crystal & case & functional & result \\
\hline
abstraction TS for ZrF4(g) + SiCl3(g) → ZrF3(g) + SiCl3F(g) & doublet pathway & ωB97X-D3(BJ) & Zr-F distance (breaking bond) 2.29 angstrom; Mayer bond order of the breaking Zr–F bond 0.26; length of the forming Si–F bond 1.74 angstrom; MBO of the forming Si–F bond 0.77 \\
post-reactive complex for Zr(CH3)F3 + Al(CH3)3 → Zr(CH3)2F2 + Al(CH3)2F (ligand exchange, gas phase) & multiplicity: singlet & ωB97X-D3(BJ) & r(Zr–F) of the scissile bond 2.17 angstrom; Mayer bond index of the Zr-F bond that the reaction cleaves 0.37; r(Al–C) of the scissile bond 4.38 angstrom; Mayer bond index of the Al-C bond that the reaction cleaves 0.00; r_Zr–C (bond formed during the reaction) 2.20 angstrom; Mayer bond order for the zirconium–carbon bond established in the course of the reaction 1.08 \\